Formula & System & Method & Remark & Result \\
\hline
wurtzite gallium nitride & Fe interstitial, q = +3, spin state 2S = 5 & HSE06 (partly with r2SCAN force constants) + T-matrix & not checked against measurements; the defect's scattering is probably a little low; a charged defect's resonance can depend on the cell's size; leaves out scattering by the defect's spin or reorientation & lowest resonance frequency of phonon scattering from scattering phase shifts, sharp and broad resonances alike 2.8 THz \\
CdI2-type hafnium disulfide & Co dopant on a Hf site, under the most favourable growth conditions for the dopant, Δμ_Co = -0.9 eV and Δμ_Hf = -4.75 eV relative to the elemental phases & r2SCAN+rVV10 with HSE06 band edges & a lower state may be missing; not checked against measurements & formation energy at the VBM for charge state -2 3.63 eV \\